Calculated properties

With r2SCAN, we obtain for monoclinic Zn<sub>3</sub>Mg<sub>9</sub>Sr in C2/m a heat of formation of -0.09 eV per atom.
Calculations on tetragonal GaRb<sub>2</sub>F<sub>5</sub> in P4/mmm with r2SCAN yield an E(VB) − E(VB−1) of 0.21 eV.
Calculations on tetragonal AlZn<sub>3</sub>Ca<sub>2</sub>Ge<sub>4</sub> in P-4m2 with r2SCAN yield an intensity reflection coefficient at 450 nm of 56 %, an intensity reflection coefficient at 550 nm of 52 %, an intensity reflection coefficient at 633 nm of 50 % and an intensity reflection coefficient at 650 nm of 49 %.
Calculations on trigonal ZnYKCl<sub>6</sub> in P-31c with r²SCAN+rVV10 yield a CBM effective mass of 1.70 m₀.
With r²SCAN+rVV10, we obtain for orthorhombic GaRb<sub>2</sub>Sb<sub>2</sub> in Pnma an E(VB) − E(VB−1) of 0.00 eV.
With r2SCAN, we obtain for tetragonal GaZn<sub>2</sub>Ta in P4/mmm a D(E<sub>F</sub>) of 0.18 per eV per atom.
Calculations on monoclinic BiAgO<sub>3</sub> in C2/m with r2SCAN yield a CIELAB lightness L* of 54, an a* value of -1, a b* (CIELAB color) of 6 and a C* value in CIELAB color space of 6.
With r2SCAN, we obtain for tetragonal InPt<sub>4</sub>Mg<sub>3</sub> in I4/mmm a bare conduction-electron plasma energy E<sub>p</sub> of 6.64 eV, a lowest unscreened intraband plasma energy over electric-field directions of 5.85 eV, an energy of the lowest plasmon mode of 16.32 eV, a −ε<sub>1</sub>/ε<sub>2</sub> at 633 nm of 0.38, a solar-weighted absorptance of an optically thick sample of 33 % and a visible transmittance T<sub>vis</sub> at a film thickness of 10 nm of 29 %.
Calculations on orthorhombic Ru<sub>3</sub>Ni<sub>3</sub>Ta<sub>2</sub> in Pmmm with r2SCAN yield a volume magnetization μ<sub>0M</sub> of 0.046 T and a degree of spin polarisation at the Fermi energy of 0.0 %.
Calculations on hexagonal SnPdTm in P-62m with r2SCAN yield a shear modulus of 47.4 GPa, a modulus of elasticity of 124 GPa, a Poisson coefficient of 0.31, a calculated density of 10.4 g/cm³, a modulus of hydrostatic compression of 108 GPa and an A^U of 0.69.
Calculations on orthorhombic HfYLiS<sub>4</sub> in Imma with r2SCAN yield an a-axis hole mass m<sub>h</sub>,a of 0.36 m₀, a m<sub>h</sub>* along c of 1.2 m₀ and a b-axis hole effective mass of 2.2 m₀.
With r²SCAN+rVV10, we obtain for monoclinic BiAgO<sub>2</sub> in P2<sub>1</sub>/m a shear modulus of 15.7 GPa, a modulus of elasticity of 42.4 GPa, a Poisson coefficient of 0.35, a calculated density of 8.64 g/cm³, a modulus of hydrostatic compression of 42.0 GPa and an A^U of 2.2.